Simulation summary

In vacancy near where Al<sub>2</sub>O<sub>3</sub> meets the cation-terminated (001) face of In<sub>0.5</sub>Ga<sub>0.5</sub>As, 9.3 Å into the In0.5Ga0.5As from interface 2, the lower cation-terminated (001) face of In0.5Ga0.5As against Al2O3, at a site bonded to 4 As | r2SCAN (remark: one site in one model; a metastable level in HSE06; the same calculation in HSE06 missed its lab check) | transition level above valence band of In0.5Ga0.5As (-1/-2): 0.18 eV